{"formula": "GB diffusion of P in fcc Rh, Σ9 (221)[1-10] symmetric tilt boundary", "xc": "GGA-PBEsol", "remark": "the same calculation in r2SCAN missed its lab check", "migration barrier of the pair of substitutional P and a vacancy on Rh sites (along [1-10]) [eV]": 0.66, "migration barrier of the pair of substitutional P and a vacancy on Rh sites (along [11-4]) [eV]": 1.57, "migration barrier of the P interstitial or interstitialcy (along [1-10]) [eV]": 0.80}